Calculations on ordered Hg₀.₂₅Cd₀.₇₅S₀.₇₅Te₀.₂₅ [R3m] with r2SCAN yield a volume per atom of 28 Å^3/atom. Calculations on Ta₂Fe₃Ni [R3̄m] (parallel spin alignment) with SOGGA yield a volume per atom of 12 Å^3/atom.